Calculated properties

formula; symmetry; case; theory; remark; average DOS within approximately ±0.4 eV of the Fermi level [states/eV per atom]
La2H5; I41/amd; neutral oxygen interstitial defect (O_i), 28-atom cell; DFT-PBEsol; doubtful: the average over energy may be far from the value at the Fermi level itself, and can even change the other way; 0.143